Calculated properties

## NbVAsP (#44)
DFT-PBEsol results
E_form: -0.82 eV/atom

## FeNi (#187)
DFT-PBEsol results
E_form: 0.02 eV/atom

## HfVSiGe (Pmm2)
MACE-MPA-0 (machine-learned potential) results
remark: doubtful: it relaxed to a cell whose proportions differ from the given one's by over 8%
E_form: -0.29 eV/atom

## SnTiSi2Ge4 (#17), m/n superlattice, m = 2, n = 2
DFT (LDA) results
remark: doubtful: it includes the strain energy of another functional's geometry
E_form: 0.23 eV/atom

## Hf2SeTe3 (#156)
PBE+D3(BJ) results
E_form: -0.94 eV/atom

## ZnSnTe2, nanosheet
PBE+D3(BJ) results
E_form: -0.10 eV/atom

## TlMgH3 (#221)
DFT (LDA) results
remark: doubtful: it includes the strain energy of another functional's geometry
E_form: 0.07 eV/atom

## SnSi3 (Pmn21)
SevenNet-l3i5 (machine-learned potential) results
E_form: 0.15 eV/atom